1. B1 iron monoxide, initial structure: rock salt: DFT (PBE) unit-cell parameter a 4.310 angstrom, crystallographic density Dx 5.962 g cm⁻³, average nearest-neighbour interatomic distance 2.155 angstrom, min. NN distance for Fe 2.155 angstrom [expt.: a = 4.29 Å (NaCl type (B1), 299 K), density 5.88 g/cm³ (wustite)]